interstitial O near the interface of SiO2 on the polar faces of 4H-SiC, 4.6 Å into the 4H-SiC from interface 1, the Si face, (0001), of 4H-SiC against SiO2, bonded to 1 C + 1 Si at charge 0, bonded to 3 Si at charge -2
functional: HISS
remark: one site in one model; a charge may be bound only by the small cell; the same calculation in HSE06 missed its lab check
effective electron correlation energy, U_eff, of the defect in charge state -1: -1.30 eV